Relaxed structures from a DFT study of interstitial Fe in GaAlSb2 (P-4m2)

They can include metastable forms and reference structures, such as a clean host or a free molecule. Learned potentials proposed many of the starting structures, and made any amorphous part.

A periodic cell (Al12FeGa12Sb24, charge +2, atomic moments summing to 3.6 μB), relaxed in r2SCAN+rVV10 with forces of up to 0.21 eV/Å left:
49
Lattice="-4.3383 -8.6766 -6.1288 4.3383 -8.6766 6.1288 -8.6766 4.3383 6.1288" pbc="T T T"
Fe -4.399 -8.658 -3.119
Al -6.498 -6.516 -3.068
Sb -2.197 -13.024 -1.535
Sb -2.176 -8.685 -1.499
Sb -6.486 -4.355 -1.516
Sb -2.212 -4.333 -1.545
Sb -6.529 -8.682 -1.444
Ga -4.328 -13.03 0.029
Ga -8.665 -4.337 -0.015
Ga -4.34 -4.339 0.026
Ga -4.338 -8.687 0.092
Sb 0.017 -15.124 1.466
Sb -4.325 -10.876 1.548
Sb -0.003 -10.833 1.549
Sb -8.665 -6.484 1.522
Sb -4.332 -6.495 1.546
Sb -0.009 -6.515 1.546
Sb -8.665 -2.184 1.511
Sb -4.331 -2.154 1.518
Sb 0.005 -2.206 1.48
Al -10.833 -2.166 3.043
Al -2.167 -10.852 3.089
Al -6.506 -10.844 3.067
Al -10.835 -6.528 3.051
Al -6.506 -6.517 3.074
Al -2.174 -6.511 3.09
Al -6.504 -2.178 3.056
Al -2.18 -2.18 3.07
Sb -6.495 -13.01 4.604
Sb -6.472 -8.685 4.603
Sb -2.17 -8.683 4.614
Sb 2.15 -8.677 4.591
Sb -6.487 -4.34 4.587
Sb -2.142 -4.336 4.62
Sb -6.518 0.016 4.561
Ga -8.674 -8.547 6.033
Ga -8.698 -0.117 6.037
Ga -4.323 -8.676 6.149
Ga -0.005 -8.677 6.124
Ga -8.608 -4.336 6.145
Ga -4.327 -4.345 6.117
Ga -4.456 -0.002 6.195
Sb -4.325 -6.5 7.639
Sb -4.323 -2.193 7.649
Sb 0.015 -6.532 7.656
Al -6.482 -6.502 9.178
Al -2.166 -6.482 9.177
Al -6.491 -2.17 9.181
Ga -4.349 -4.333 12.196

A periodic cell (Al12FeGa12Sb24, charge +4), relaxed in r2SCAN+rVV10:
49
Lattice="-4.3383 -8.6766 -6.1288 4.3383 -8.6766 6.1288 -8.6766 4.3383 6.1288" pbc="T T T"
Al -6.487 -6.549 -3.068
Al -2.181 -10.908 -3.023
Sb -2.169 -8.661 -1.575
Sb -6.49 -4.347 -1.551
Sb -2.16 -13.069 -1.479
Sb -6.559 -8.666 -1.481
Sb -2.172 -4.283 -1.479
Ga -4.367 -8.68 -0.054
Ga -8.659 -4.349 -0.071
Ga -4.356 -4.343 -0.006
Sb 0.066 -15.221 1.546
Sb -0.011 -10.855 1.53
Sb -4.332 -10.839 1.514
Sb -8.736 -6.471 1.531
Sb -4.348 -6.52 1.514
Sb -0.03 -6.527 1.513
Sb -8.688 -2.213 1.514
Sb -4.337 -2.175 1.525
Sb 0.019 -2.125 1.544
Fe -10.825 -4.346 1.598
Al -2.178 -10.832 3.045
Al -6.517 -6.47 3.038
Al -2.187 -6.529 3.05
Al -6.49 -10.808 3.055
Al -6.495 -2.227 3.068
Al -10.804 -2.093 3.096
Al -2.184 -2.131 3.084
Sb -6.533 -13.011 4.612
Sb -2.177 -8.683 4.631
Sb 2.129 -8.67 4.618
Sb -6.502 -8.638 4.591
Sb -6.458 -4.356 4.642
Sb -2.146 -4.338 4.589
Sb -6.525 -0.041 4.594
Ga -8.628 -8.686 6.107
Ga -4.359 -8.666 6.105
Ga -0.021 -8.672 6.132
Ga -8.639 -4.362 6.081
Ga -4.277 -4.34 6.121
Ga -0.006 -4.344 6.109
Ga -8.651 0 6.122
Ga -4.401 -0.012 6.124
Sb -4.312 -6.501 7.676
Sb 0.023 -6.501 7.672
Sb -4.333 -2.177 7.679
Al -6.522 -2.185 9.149
Al -6.498 -6.488 9.157
Al -2.14 -6.541 9.199
Ga -4.37 -4.336 12.21

A periodic cell (Al12FeGa12Sb24, charge +4, atomic moments summing to 3.6 μB), relaxed in r2SCAN+rVV10 with forces of up to 0.14 eV/Å left:
49
Lattice="-4.3383 -8.6766 -6.1288 4.3383 -8.6766 6.1288 -8.6766 4.3383 6.1288" pbc="T T T"
Fe -4.369 -8.675 -3.122
Al -6.518 -6.472 -3.063
Sb -2.207 -13.033 -1.531
Sb -6.514 -8.669 -1.47
Sb -2.169 -8.683 -1.491
Sb -6.489 -4.329 -1.495
Sb -2.209 -4.323 -1.516
Ga -8.667 -4.333 -0.019
Ga -4.34 -4.323 0.022
Ga -4.331 -8.68 0.088
Sb 0.004 -15.147 1.488
Sb -4.334 -10.88 1.542
Sb -8.665 -6.484 1.526
Sb -4.341 -6.486 1.548
Sb -8.671 -2.184 1.523
Sb -0.009 -2.199 1.482
Sb -4.336 -2.142 1.531
Sb -0.014 -10.853 1.563
Sb -0.021 -6.514 1.554
Al -10.831 -6.535 3.046
Al -6.508 -2.178 3.048
Al -6.508 -10.844 3.053
Al -2.181 -10.837 3.078
Al -6.511 -6.529 3.065
Al -2.184 -6.519 3.079
Al -2.188 -2.196 3.071
Al -10.821 -2.149 3.056
Sb -6.485 -13.01 4.607
Sb -6.472 -8.695 4.617
Sb -2.174 -8.679 4.632
Sb 2.149 -8.672 4.601
Sb -6.481 -4.346 4.587
Sb -2.156 -4.348 4.626
Sb -6.5 0.017 4.568
Ga -8.678 -8.553 6.012
Ga -8.678 -0.128 6.022
Ga -4.325 -8.676 6.144
Ga -0.003 -8.672 6.114
Ga -4.328 -4.356 6.113
Ga -0.003 -4.356 6.136
Ga -8.563 -4.348 6.166
Ga -4.446 -0.009 6.194
Sb -4.32 -2.201 7.649
Sb -4.331 -6.505 7.652
Sb 0.012 -6.525 7.659
Al -6.483 -6.5 9.172
Al -2.166 -6.483 9.162
Al -6.49 -2.175 9.16
Ga -4.335 -4.333 12.163

A periodic cell (Al12FeGa12Sb24, atomic moments summing to 2.1 μB), relaxed in r2SCAN+rVV10:
49
Lattice="-4.3383 -8.6766 -6.1288 4.3383 -8.6766 6.1288 -8.6766 4.3383 6.1288" pbc="T T T"
Al -6.544 -6.506 -3.043
Sb -2.214 -13 -1.54
Sb -6.479 -8.675 -1.516
Sb -2.145 -8.694 -1.479
Sb -6.439 -4.339 -1.512
Sb -2.117 -4.328 -1.498
Ga -4.353 -12.987 0.031
Ga -8.647 -8.679 0.001
Ga -4.326 -8.694 0.044
Ga -8.569 -4.348 0.048
Ga -4.283 -4.349 0.028
Sb 0.012 -10.887 1.516
Sb -8.659 -6.526 1.538
Sb -4.316 -6.517 1.547
Sb 0.012 -6.505 1.515
Sb -4.31 -2.169 1.526
Sb 0.029 -2.139 1.513
Sb 0.033 -15.187 1.643
Sb -4.37 -10.845 1.589
Sb -8.638 -2.173 1.552
Al -2.156 -10.854 3.074
Al -6.552 -10.843 3.146
Al -10.834 -6.485 3.072
Al -6.504 -6.495 3.06
Al -2.142 -6.503 3.08
Al -10.784 -2.177 3.136
Al -6.469 -2.168 3.089
Al -2.14 -2.157 3.065
Sb -6.383 -13.081 4.637
Sb -2.124 -8.68 4.603
Sb 2.167 -8.683 4.574
Sb -6.408 -8.608 4.646
Sb -6.498 -4.342 4.609
Sb -2.158 -4.327 4.601
Sb -6.474 0.006 4.61
Fe -7.583 -10.85 5.456
Ga -8.703 -8.673 6.085
Ga 0.03 -8.685 6.132
Ga -4.328 -4.327 6.121
Ga -8.63 0.018 6.148
Ga -4.248 -8.671 6.173
Ga -8.649 -4.359 6.158
Sb -0.002 -6.507 7.64
Sb -4.325 -6.484 7.657
Sb -4.326 -2.166 7.651
Al -6.501 -6.528 9.189
Al -2.172 -6.518 9.186
Al -6.504 -2.159 9.186
Ga -4.335 -4.352 12.215

A periodic cell (Al12FeGa12Sb24, atomic moments summing to 3.3 μB), relaxed in r2SCAN+rVV10:
49
Lattice="-4.3383 -8.6766 -6.1288 4.3383 -8.6766 6.1288 -8.6766 4.3383 6.1288" pbc="T T T"
Al -2.302 -10.749 -3.072
Al -6.509 -6.473 -3.05
Fe -4.269 -8.951 -2.944
Sb -2.181 -12.942 -1.556
Sb -2.185 -4.328 -1.579
Sb -6.541 -8.617 -1.477
Sb -6.492 -4.301 -1.519
Sb -2.117 -8.584 -1.418
Ga -4.322 -12.99 -0.007
Ga -8.674 -4.345 -0.007
Ga -4.313 -4.303 0.003
Ga -8.728 -8.689 0.107
Ga -4.336 -8.623 0.064
Sb -0.036 -2.308 1.357
Sb -0.01 -15.292 1.515
Sb -0.003 -10.941 1.536
Sb -4.336 -10.824 1.521
Sb -0.008 -6.567 1.526
Sb -8.669 -2.173 1.505
Sb -4.303 -2.149 1.539
Sb -8.754 -6.466 1.563
Sb -4.365 -6.45 1.551
Al -10.839 -2.158 3.047
Al -6.493 -2.175 3.048
Al -2.089 -2.111 3.042
Al -6.503 -10.829 3.054
Al -2.174 -10.811 3.072
Al -6.55 -6.484 3.063
Al -2.18 -6.469 3.071
Al 2.148 -6.466 3.082
Sb -6.493 -13.003 4.572
Sb -6.494 -8.662 4.57
Sb 2.125 -8.65 4.585
Sb -2.165 -8.642 4.6
Sb -6.492 -4.331 4.606
Sb -2.144 -4.281 4.582
Sb -6.458 -0.005 4.561
Ga -8.657 -0.191 6.002
Ga -8.669 -8.739 6.091
Ga -4.339 -8.676 6.115
Ga -4.315 -4.341 6.118
Ga -0.01 -8.663 6.151
Ga -8.58 -4.43 6.212
Sb -4.33 -6.507 7.637
Sb 0.014 -6.483 7.643
Sb -4.359 -2.212 7.687
Al -6.498 -6.479 9.178
Al -2.158 -6.495 9.176
Ga -4.353 -4.419 12.177

A periodic cell (Al12FeGa12Sb24, charge -2, atomic moments summing to 2 μB), relaxed in r2SCAN+rVV10 with forces of up to 0.10 eV/Å left:
49
Lattice="-4.3383 -8.6766 -6.1288 4.3383 -8.6766 6.1288 -8.6766 4.3383 6.1288" pbc="T T T"
Ga -4.212 -8.58 -5.893
Al -2.216 -10.518 -3.101
Al -6.581 -6.464 -3.029
Sb -2.191 -4.608 -1.712
Sb -2.163 -12.858 -1.624
Sb -6.495 -8.655 -1.51
Sb -6.401 -4.3 -1.534
Sb -2.228 -8.651 -1.227
Ga -0.131 -4.369 -0.093
Ga -4.299 -12.965 -0.029
Ga -0.065 -12.867 -0.009
Ga -8.487 -4.258 -0.029
Ga -4.191 -4.297 -0.03
Ga 0.021 -8.595 0.142
Ga -4.421 -8.619 0.173
Fe -10.604 -4.949 0.915
Sb -8.639 -6.561 1.483
Sb -0.031 -2.273 1.484
Sb -8.731 -2.139 1.539
Sb -4.331 -2.146 1.529
Sb -0.134 -14.978 1.554
Sb -4.373 -10.843 1.583
Sb 0.045 -10.782 1.585
Sb -4.375 -6.408 1.605
Sb 0.026 -6.416 1.583
Al -11.002 -3.203 2.501
Al -6.532 -2.139 3.049
Al -6.535 -10.82 3.113
Al -2.16 -10.799 3.07
Al -2.165 -6.469 3.098
Al -6.553 -6.439 3.118
Al -2.147 -2.143 3.068
Al 2.175 -10.919 3.212
Al 2.18 -6.482 3.156
Sb -6.442 -13.031 4.527
Sb -6.532 -8.637 4.627
Sb -2.134 -8.646 4.63
Sb -6.555 -4.275 4.641
Sb -2.188 -4.298 4.639
Sb -6.535 0.016 4.605
Sb 2.311 -8.68 4.664
Ga -4.339 -8.67 6.135
Ga 0.09 -8.659 6.123
Ga -4.351 -0.055 6.125
Ga -4.366 -4.346 6.166
Sb -0.021 -6.474 7.627
Sb -4.4 -6.519 7.662
Sb -4.358 -2.192 7.682
Al -2.205 -6.518 9.146

A periodic cell (Al12FeGa12Sb24, charge -4), relaxed in r2SCAN+rVV10 with forces of up to 0.16 eV/Å left:
49
Lattice="-4.3383 -8.6766 -6.1288 4.3383 -8.6766 6.1288 -8.6766 4.3383 6.1288" pbc="T T T"
Al -2.221 -10.612 -3.091
Al -6.569 -6.368 -2.951
Sb -2.266 -4.597 -1.724
Sb -2.18 -12.888 -1.588
Sb -6.424 -8.645 -1.563
Sb -2.17 -8.616 -1.34
Sb -6.668 -4.268 -1.312
Ga -0.152 -4.408 -0.142
Ga -4.294 -4.279 -0.056
Ga -4.309 -12.987 0.018
Ga -0.041 -12.883 -0.002
Ga -8.595 -8.734 -0.011
Ga -4.338 -8.622 0.124
Ga 0.013 -8.629 0.136
Ga -12.836 -4.158 0.22
Ga -8.835 -4.099 0.329
Fe -10.817 -5.2 0.89
Sb 0.021 -2.3 1.381
Sb -8.725 -6.635 1.503
Sb -4.289 -2.152 1.543
Sb -4.376 -10.828 1.595
Sb 0.015 -10.804 1.61
Sb -4.38 -6.411 1.591
Sb 0.033 -6.438 1.554
Sb -0.068 -14.921 1.654
Sb -8.676 -1.829 1.715
Al -10.862 -3.384 2.229
Al -2.034 -2.113 2.996
Al -6.553 -10.899 3.14
Al -2.19 -10.862 3.144
Al -2.156 -6.456 3.079
Al 2.19 -6.486 3.128
Al -6.609 -6.438 3.061
Al -6.454 -2.072 3.106
Al 2.192 -10.915 3.19
Sb -6.438 -13.112 4.502
Sb -6.539 -8.645 4.58
Sb -2.1 -8.635 4.617
Sb -6.555 -4.281 4.619
Sb -2.157 -4.267 4.609
Sb 2.36 -8.675 4.653
Sb -6.48 0.053 4.655
Ga 0.142 -8.671 6.115
Ga -4.333 -8.599 6.074
Ga -4.35 -4.323 6.129
Sb -4.389 -6.484 7.615
Sb 0.013 -6.512 7.65
Sb -4.342 -2.202 7.656
Al -2.197 -6.541 9.11

A periodic cell (Al12FeGa12Sb24, charge -4, atomic moments summing to 1.9 μB), relaxed in r2SCAN+rVV10 with forces of up to 0.28 eV/Å left:
49
Lattice="-4.3383 -8.6766 -6.1288 4.3383 -8.6766 6.1288 -8.6766 4.3383 6.1288" pbc="T T T"
Sb -4.341 -7.222 -4.362
Al -3.052 -10.541 -2.886
Al -6.496 -6.735 -2.898
Fe -4.571 -8.756 -2.258
Sb -2.26 -4.364 -1.778
Sb -2.16 -12.753 -1.624
Sb -6.468 -4.415 -1.541
Sb -6.991 -8.846 -1.398
Sb -2.032 -8.492 -1.398
Ga -4.262 -13.009 -0.049
Ga -8.637 -4.345 0.04
Ga -4.267 -4.298 -0.02
Ga -0.057 -13.459 0.061
Ga -4.437 -8.61 0.083
Ga 0.067 -8.734 0.164
Ga -8.887 -8.401 0.345
Sb 0.035 -2.502 0.974
Sb 0.014 -11.034 1.411
Sb -8.546 -2.075 1.435
Sb -4.293 -10.832 1.518
Sb 0.002 -6.473 1.469
Sb -4.388 -6.436 1.568
Sb -4.009 -2.206 1.592
Sb -9.037 -6.247 1.861
Al -2.103 -10.894 3.043
Al -6.456 -10.738 3.045
Al -6.617 -6.416 3.046
Al -10.754 -2.243 2.969
Al -6.306 -2.178 2.952
Al -2.162 -6.469 3.058
Al 2.107 -6.315 3.095
Al -1.509 -2.046 3.096
Sb -6.424 -12.961 4.503
Sb 2.124 -8.604 4.485
Sb -2.086 -4.261 4.54
Sb -6.406 -0.031 4.505
Sb -2.078 -8.684 4.566
Sb -6.536 -8.582 4.567
Sb -6.508 -4.273 4.62
Ga -8.708 -0.292 5.704
Ga -4.314 -8.587 6.013
Ga -4.274 -4.19 6.069
Ga 0.07 -8.733 6.179
Sb 0.114 -6.503 7.628
Sb -4.282 -6.412 7.577
Sb -4.374 -2.09 7.725
Al -2.093 -6.489 9.129
Al -6.513 -6.447 9.078
Ga -4.333 -4.555 12.013

A periodic cell (Al12FeGa12Sb24, charge -3, atomic moments summing to 1.3 μB), relaxed in r2SCAN+rVV10 with forces of up to 0.17 eV/Å left:
49
Lattice="-4.3383 -8.6766 -6.1288 4.3383 -8.6766 6.1288 -8.6766 4.3383 6.1288" pbc="T T T"
Ga -4.221 -8.556 -5.942
Al -2.194 -10.656 -3.068
Al -6.545 -6.388 -2.974
Sb -2.241 -4.599 -1.709
Sb -2.177 -12.926 -1.571
Sb -6.468 -8.629 -1.527
Sb -2.169 -8.615 -1.377
Sb -6.611 -4.277 -1.367
Ga -0.149 -4.412 -0.104
Ga -4.272 -4.272 -0.053
Ga -4.314 -12.977 0.015
Ga -0.048 -12.927 0.014
Ga 0.007 -8.651 0.11
Ga -4.34 -8.61 0.09
Ga -8.774 -4.155 0.241
Fe -10.815 -5.258 0.78
Sb -8.691 -6.621 1.533
Sb 0.014 -2.32 1.46
Sb -4.307 -2.139 1.545
Sb -0.045 -14.99 1.635
Sb -4.353 -10.802 1.567
Sb 0.014 -10.82 1.596
Sb 0.029 -6.469 1.557
Sb -4.362 -6.411 1.572
Sb -8.677 -1.907 1.675
Al -10.85 -3.432 2.193
Al -2.088 -2.095 3.033
Al -6.53 -10.77 3.09
Al -2.182 -10.84 3.131
Al 2.177 -6.511 3.142
Al -6.555 -6.41 3.082
Al -2.157 -6.449 3.08
Al -6.467 -2.062 3.108
Al 2.174 -10.926 3.194
Sb -6.461 -12.967 4.472
Sb -6.523 -8.598 4.622
Sb -2.121 -8.624 4.617
Sb -6.534 -4.259 4.634
Sb -2.16 -4.264 4.615
Sb 2.297 -8.699 4.668
Sb -6.505 0.078 4.658
Ga 0.09 -8.653 6.136
Ga -4.321 -8.602 6.114
Ga -4.306 -0.055 6.139
Ga -4.338 -4.329 6.152
Sb -4.38 -6.479 7.66
Sb 0.011 -6.485 7.665
Sb -4.353 -2.191 7.673
Al -2.182 -6.482 9.162

A periodic cell (Al12FeGa12Sb24, charge -1, atomic moments summing to 1.6 μB), relaxed in r2SCAN+rVV10:
49
Lattice="-4.3383 -8.6766 -6.1288 4.3383 -8.6766 6.1288 -8.6766 4.3383 6.1288" pbc="T T T"
Al -2.163 -10.83 -3.053
Al -6.571 -6.506 -3.026
Sb -2.205 -13.002 -1.527
Sb -6.492 -8.678 -1.509
Sb -2.131 -8.68 -1.501
Sb -6.444 -4.336 -1.502
Sb -2.112 -4.324 -1.505
Ga -0.014 -13.088 -0.006
Ga -4.35 -12.989 0.031
Ga -8.647 -8.699 0.03
Ga -4.311 -8.681 0.028
Ga -4.279 -4.351 0.026
Ga -8.573 -4.345 0.059
Sb 0.03 -10.909 1.489
Sb -8.664 -6.53 1.55
Sb 0.007 -6.504 1.517
Sb -8.651 -2.163 1.548
Sb -4.312 -2.169 1.523
Sb 0.044 -2.114 1.488
Sb -4.353 -10.834 1.566
Sb -4.335 -6.516 1.555
Sb -0.019 -15.188 1.693
Al -2.127 -2.146 3.049
Al -2.137 -10.864 3.058
Al -6.519 -10.843 3.117
Al -6.518 -6.526 3.086
Al -2.152 -6.505 3.077
Al 2.163 -6.503 3.077
Al -10.804 -2.164 3.12
Al -6.476 -2.171 3.084
Sb -6.348 -13.032 4.602
Sb -6.387 -8.657 4.619
Sb -2.11 -8.686 4.593
Sb 2.174 -8.684 4.594
Sb -6.502 -4.347 4.601
Sb -2.156 -4.321 4.589
Sb -6.468 -0.003 4.615
Fe -7.616 -10.854 5.408
Ga -8.649 -12.961 6.111
Ga 0.032 -8.678 6.141
Ga -4.329 -4.325 6.116
Ga -4.241 -8.665 6.158
Ga -8.647 -4.361 6.16
Ga -8.626 0.024 6.151
Sb -4.322 -6.482 7.657
Sb -0.029 -6.506 7.656
Sb -4.335 -2.184 7.671
Al -6.5 -6.517 9.187
Al -2.191 -6.503 9.221

A periodic cell (Al12FeGa12Sb24, charge -1, atomic moments summing to 2.4 μB), relaxed in r2SCAN+rVV10:
49
Lattice="-4.3383 -8.6766 -6.1288 4.3383 -8.6766 6.1288 -8.6766 4.3383 6.1288" pbc="T T T"
Al -6.538 -6.511 -3.028
Al -2.11 -6.507 -2.974
Sb -2.211 -13.012 -1.54
Sb -6.48 -8.684 -1.511
Sb -2.132 -8.697 -1.486
Sb -6.454 -4.338 -1.51
Sb -2.097 -4.315 -1.486
Ga -4.348 -12.994 0.043
Ga -0.041 -13.007 -0.023
Ga -8.652 -8.674 0.002
Ga -4.31 -8.694 0.035
Ga 0.027 -8.688 0.044
Ga -8.591 -4.357 0.049
Ga -4.281 -4.34 0.013
Sb 0.008 -10.862 1.529
Sb -8.652 -6.523 1.547
Sb -4.305 -6.512 1.522
Sb 0.029 -6.5 1.516
Sb -8.658 -2.18 1.542
Sb -4.316 -2.163 1.527
Sb 0.025 -2.118 1.505
Sb -4.392 -10.844 1.587
Sb 0.034 -15.145 1.665
Al -2.171 -10.849 3.07
Al -10.839 -6.494 3.071
Al -6.481 -6.503 3.069
Al -2.134 -6.505 3.07
Al -6.486 -2.181 3.08
Al -2.142 -2.164 3.07
Al -6.576 -10.859 3.161
Sb -6.382 -13.103 4.608
Sb -2.126 -8.68 4.599
Sb 2.176 -8.695 4.568
Sb -6.512 -4.348 4.598
Sb -2.159 -4.335 4.606
Sb -6.469 -0.017 4.597
Sb -6.422 -8.613 4.665
Fe -7.617 -10.842 5.456
Ga -8.656 -12.982 6.077
Ga 0.036 -8.689 6.119
Ga -4.34 -4.323 6.114
Ga -4.241 -8.664 6.173
Ga -8.605 0.031 6.168
Sb -4.323 -6.486 7.646
Sb 0.011 -6.527 7.636
Sb -4.326 -2.159 7.636
Al -2.163 -6.551 9.176
Al -6.494 -6.528 9.192
Al -6.481 -2.167 9.197

A periodic cell (Al12FeGa12Sb24, charge +1, atomic moments summing to 2.8 μB), relaxed in r2SCAN+rVV10 with forces of up to 0.13 eV/Å left:
49
Lattice="-4.3383 -8.6766 -6.1288 4.3383 -8.6766 6.1288 -8.6766 4.3383 6.1288" pbc="T T T"
Al -6.575 -6.507 -3.013
Sb -2.195 -13.013 -1.541
Sb -6.488 -8.684 -1.509
Sb -2.141 -8.69 -1.485
Sb -6.449 -4.334 -1.501
Sb -2.128 -4.329 -1.493
Ga -4.345 -12.996 0.01
Ga -0.04 -13.01 -0.012
Ga -8.654 -8.675 0.002
Ga -4.324 -8.676 0.02
Ga -4.292 -4.35 0.034
Ga -8.574 -4.343 0.059
Sb 0.016 -10.871 1.537
Sb -4.324 -10.842 1.542
Sb -8.667 -6.524 1.536
Sb -4.311 -6.52 1.544
Sb 0.005 -6.505 1.521
Sb -4.317 -2.17 1.53
Sb 0.029 -2.156 1.532
Sb -8.636 -2.172 1.557
Sb 0.011 -15.19 1.672
Al -6.516 -10.845 3.043
Al -6.503 -6.469 3.04
Al -2.157 -10.855 3.084
Al -10.828 -6.487 3.08
Al -2.145 -6.501 3.083
Al 2.162 -6.504 3.057
Al -10.772 -2.172 3.14
Al -6.467 -2.168 3.094
Al -2.151 -2.158 3.066
Sb -6.382 -13.072 4.62
Sb -2.126 -8.677 4.602
Sb 2.165 -8.673 4.589
Sb -6.403 -8.62 4.623
Sb -6.498 -4.34 4.621
Sb -2.155 -4.326 4.6
Sb -6.482 0.007 4.616
Fe -7.515 -10.851 5.448
Ga 0.019 -8.688 6.142
Ga 4.32 -8.689 6.117
Ga -4.321 -4.335 6.122
Ga -8.639 0.012 6.148
Ga -4.245 -8.677 6.177
Ga -8.652 -4.352 6.159
Sb 0.004 -6.503 7.633
Sb -4.344 -2.17 7.648
Sb -4.333 -6.488 7.654
Al -6.493 -6.526 9.206
Al -2.169 -6.541 9.162

A periodic cell (Al12FeGa12Sb24, charge +1, atomic moments summing to 4 μB), relaxed in r2SCAN+rVV10 with forces of up to 0.21 eV/Å left:
49
Lattice="-4.3383 -8.6766 -6.1288 4.3383 -8.6766 6.1288 -8.6766 4.3383 6.1288" pbc="T T T"
Al -2.181 -10.839 -3.068
Fe -4.4 -8.664 -3.118
Al -6.49 -6.534 -3.069
Sb -2.193 -4.357 -1.573
Sb -2.177 -13 -1.536
Sb -2.185 -8.674 -1.483
Sb -6.489 -4.363 -1.524
Sb -6.546 -8.684 -1.445
Ga -4.319 -13.017 0.016
Ga -8.67 -4.337 -0.016
Ga -4.32 -4.344 -0.002
Ga -4.346 -8.682 0.097
Sb 0.007 -15.117 1.46
Sb 0 -10.831 1.532
Sb -8.691 -6.472 1.536
Sb -4.339 -6.483 1.548
Sb -0.002 -6.501 1.535
Sb -8.668 -2.183 1.511
Sb -4.33 -2.176 1.517
Sb -0.001 -2.215 1.476
Sb -4.332 -10.87 1.558
Al -10.847 -2.184 3.031
Al -6.513 -10.851 3.068
Al -2.16 -10.856 3.084
Al -6.514 -6.491 3.065
Al -2.167 -6.509 3.08
Al 2.167 -6.51 3.079
Al -6.501 -2.187 3.06
Al -2.17 -2.169 3.066
Sb -6.502 -13.015 4.598
Sb -6.459 -8.67 4.566
Sb -2.162 -8.683 4.607
Sb 2.144 -8.687 4.604
Sb -6.497 -4.337 4.61
Sb -2.144 -4.332 4.609
Sb -6.487 0.001 4.563
Ga -8.64 -8.55 6.032
Ga -8.675 -0.105 6.024
Ga -4.323 -8.677 6.137
Ga -0.007 -8.685 6.142
Ga -4.326 -4.346 6.125
Ga -8.631 -4.326 6.158
Ga -4.431 -0.009 6.223
Sb -4.324 -6.507 7.643
Sb 0.018 -6.521 7.651
Sb -4.348 -2.21 7.677
Al -6.49 -6.508 9.178
Al -2.159 -6.497 9.182
Ga -4.35 -4.335 12.215

A periodic cell (Al12FeGa12Sb24, charge +3, atomic moments summing to 4.2 μB), relaxed in r2SCAN+rVV10 with forces of up to 0.13 eV/Å left:
49
Lattice="-4.3383 -8.6766 -6.1288 4.3383 -8.6766 6.1288 -8.6766 4.3383 6.1288" pbc="T T T"
Fe -4.381 -8.67 -3.11
Al -6.513 -6.48 -3.057
Sb -2.208 -13.031 -1.533
Sb -6.526 -8.673 -1.476
Sb -2.163 -8.68 -1.504
Sb -6.486 -4.333 -1.507
Sb -2.213 -4.325 -1.524
Ga -8.667 -4.333 -0.017
Ga -4.344 -4.325 0.032
Ga -4.332 -8.682 0.086
Sb 0.009 -15.151 1.479
Sb -4.332 -10.876 1.535
Sb -8.664 -6.482 1.518
Sb -4.341 -6.49 1.541
Sb -8.666 -2.183 1.512
Sb -0.004 -2.193 1.477
Sb -4.335 -2.144 1.526
Sb -0.014 -10.851 1.557
Sb -0.019 -6.512 1.551
Al -6.506 -10.841 3.06
Al -2.181 -10.838 3.086
Al -10.828 -6.535 3.053
Al -6.511 -6.53 3.072
Al -2.185 -6.518 3.087
Al -6.508 -2.176 3.054
Al -2.186 -2.194 3.076
Al -10.815 -2.148 3.057
Sb -6.482 -13.012 4.594
Sb -6.472 -8.694 4.611
Sb -2.171 -8.679 4.622
Sb 2.147 -8.675 4.594
Sb -6.483 -4.343 4.577
Sb -2.154 -4.345 4.619
Sb -6.506 0.017 4.565
Ga -8.679 -8.557 6.024
Ga -8.687 -0.121 6.033
Ga -4.323 -8.674 6.149
Ga -0.005 -8.675 6.124
Ga -4.33 -4.355 6.119
Ga -0.006 -4.358 6.15
Ga -8.56 -4.345 6.176
Ga -4.455 -0.009 6.205
Sb -4.328 -6.504 7.644
Sb -4.32 -2.201 7.646
Sb 0.015 -6.529 7.655
Al -6.481 -6.5 9.176
Al -2.165 -6.485 9.169
Al -6.49 -2.176 9.171
Ga -4.333 -4.333 12.165

A periodic cell (Al12FeGa12Sb24, charge +3, atomic moments summing to 3 μB), relaxed in r2SCAN+rVV10 with forces of up to 0.20 eV/Å left:
49
Lattice="-4.3383 -8.6766 -6.1288 4.3383 -8.6766 6.1288 -8.6766 4.3383 6.1288" pbc="T T T"
Fe -4.417 -8.669 -3.134
Al -6.501 -6.509 -3.074
Sb -2.199 -13.027 -1.528
Sb -2.182 -8.686 -1.496
Sb -6.488 -4.352 -1.505
Sb -2.212 -4.331 -1.536
Sb -6.522 -8.676 -1.432
Ga -4.331 -13.026 0.018
Ga -8.665 -4.337 -0.019
Ga -4.338 -4.336 0.019
Ga -4.333 -8.685 0.091
Sb 0.018 -15.127 1.479
Sb -8.664 -6.484 1.529
Sb -8.665 -2.186 1.52
Sb 0.008 -2.217 1.486
Sb -4.331 -2.149 1.524
Sb -4.326 -10.877 1.557
Sb -0.004 -10.837 1.554
Sb -4.329 -6.492 1.553
Sb -0.008 -6.519 1.551
Al -10.834 -6.532 3.045
Al -10.829 -2.162 3.042
Al -2.166 -10.851 3.082
Al -6.507 -10.846 3.06
Al -6.503 -6.518 3.067
Al -2.17 -6.506 3.082
Al -6.501 -2.179 3.05
Al -2.177 -2.175 3.062
Sb -6.497 -13.01 4.615
Sb -6.471 -8.688 4.611
Sb -2.17 -8.679 4.62
Sb 2.153 -8.675 4.601
Sb -6.488 -4.341 4.594
Sb -2.146 -4.332 4.625
Sb -6.516 0.015 4.568
Ga -8.675 -8.548 6.023
Ga -8.695 -0.125 6.028
Ga -4.321 -8.678 6.142
Ga -0.004 -8.673 6.115
Ga -8.615 -4.339 6.132
Ga -4.328 -4.346 6.111
Ga -4.449 0 6.184
Sb -4.327 -6.503 7.646
Sb 0.013 -6.528 7.662
Sb -4.323 -2.193 7.652
Al -6.483 -6.5 9.173
Al -2.168 -6.482 9.171
Al -6.489 -2.17 9.172
Ga -4.348 -4.339 12.196
